Simulation summary

Formula & Space group & Method & Near-Fermi-level density of states (DOS, window half-width ≈ 0.2 eV) [states/eV per atom] & Average Fermi velocity [10⁵ m/s] & Spin polarization P close to the Fermi level [%] & Largest atomic spin magnetic moment [Bohr magnetons] \\
\hline
rhombohedral CdCoSe$_2$ & R3m, No. 160 & r2SCAN & 0.204 & 1.935 & -26.96 & 2.415 \\